Computed values

formula, symmetry, case, method, remark, Seebeck coefficient at 300 K (doping 1e+18 per cm³) [μV/K], Seebeck coefficient at 300 K (doping 1e+19 per cm³) [μV/K], Seebeck coefficient at 300 K (doping 1e+20 per cm³) [μV/K], Seebeck coefficient at 300 K (doping 1e+21 per cm³) [μV/K]
BaNi2S4, P21/m, holes, r2SCAN with spin–orbit coupling, "The undoped crystal's own electrons and holes change the coefficient by 10 μV/K or more up to 10¹⁸ per cm³ at 600 K and up to 10²⁰ at 900 K, and the second set's often at heavier doping and lower temperature too. Those values, of which some even have their sign reversed, hang on the gap, and on giving electrons and holes the same relaxation time. r2SCAN usually makes a gap too narrow. HSE06 gives these bands a gap of 1.95 eV", 663, 464, 269, 97